Calculated properties

CsYP4O12 in No. 15 was studied in r2SCAN+rVV10, where its heat of formation equals -2.71 eV per atom.